When Br6 Rb2 Zr1 (Fm-3m, no. 225) is calculated with r2SCAN meta-GGA, the cell volume per atom is 34.7 Å^3/atom.